First-principles data

tetragonal Ga2PdMn (P4/mmm, tetragonal), (110) surface plane, 5.9 Å slab; PET-OMat-S (machine-learned potential); surface energy γ: 1.06 J m-2
HfZr3CN3 (P4mm), (110) surface, 11.4 Å film; HSE06 (remark: doubtful: it includes the strain energy of another functional's geometry); surface energy γ: 1.62 J m-2